crystal, symmetry, system, functional, result
CrMn4Se8, "R-3m, No. 166", "substitutional Ge impurity at the Mn site (site 1 of 2), 1 out of 8", DFT-LDA, density of states within about 0.4 eV of the Fermi energy 0.457 states/eV per atom; near-EF spin polarization 37.17 %; net spin magnetisation per cell 30.68 μ_B; largest local spin magnetic moment μ_spin 4.432 μ_B
CHfN3Ti3, "Pm-3m, No. 221", "neutral N self-interstitial, simulation box of 32 atoms", r²SCAN+SOC, density of states within about 0.4 eV of the Fermi energy 0.350 states/eV per atom
AlCu2Se2Te, "Cm, No. 8", "substitutional N impurity at the Te site, 1 out of 6", DFT (PBEsol), density of states within about 0.4 eV of the Fermi energy 0.538 states/eV per atom
Ti2AlN, P63/mmc, "Si substituting for Al, 25% Si", WC, density of states within about 0.4 eV of the Fermi energy 0.448 states/eV per atom
BaIrNiSi2, "I-4m2, No. 119", "substitutional Ru impurity at the Ir site, 1 out of 5", HSE06 hybrid DFT, density of states within about 0.4 eV of the Fermi energy 0.372 states/eV per atom
BaCa2CuLa, "P4/mmm, No. 123", "neutral Ar interstitial, simulation box of 30 atoms", HSE06 hybrid DFT, density of states within about 0.4 eV of the Fermi energy 0.883 states/eV per atom
Hf2LuN8Sc5, "Immm, No. 71", -, DFT (PBEsol), density of states within about 0.4 eV of the Fermi energy 0.157 states/eV per atom; formation energy referenced to the Cmmm phases of Sc3HfN4 and Lu3HfN4 3.273 meV atom⁻¹
Mo5Ta11, "Pm, No. 6", "neutral Ta vacancy (site 5 of 8), simulation box of 32 atoms", r²SCAN+SOC, density of states within about 0.4 eV of the Fermi energy 0.936 states/eV per atom